DFT results

formula; symmetry; functional; calculated electronic band gap [eV]
RaB2O4; R-3; DFT-HSE06; 5.8
BaCu2TeSe; Pnma; DD-RSH-CAM with spin-orbit coupling; 1.4
Li4Al3Sb2Te2I3; I-4m2; DFT-HSE06; 2.1
Cu2CdO4; I41/amd; DFT-HSE06; 2.4
CdHf₂Zr₂N₃; P6₃/mmc, #194; DFT-r2SCAN; 0.0
CaMo₂F₁₄; R3̄, #148; r2SCAN+U+rVV10; 4.1
silver metaborate (AgBO₂); Cc, #9; DD-RSH-CAM with spin-orbit coupling; 4.5
Ba₆Ti₃Te₂O₁₈; R3̄m, #166; DFT-HSE06; 3.4
gallium monoxide (GaO); Pbca, #61; DFT-HSE06; 3.1
TaNbIr5Zn2; C2/m; DFT-r2SCAN; 0.0
Cs₆NaPb₅Br₁₈; P1̄, #2; r2SCAN+rVV10; 0.0
MgAl₆GeP₈; Pmn2₁, #31; DFT-r2SCAN; 1.6
Zn₂GaGeSiAs₅; C222₁, #20; DD-r2SCANH with spin-orbit coupling; 1.4
MgBeTe₂; I4̄2d, #122; DFT-HSE06; 2.9
pyrochlore lutetium stannate; -; DFT-r2SCAN; 3.5
CaBAsO₅; P3₁, #144; DD-RSH-CAM with spin-orbit coupling; 8.1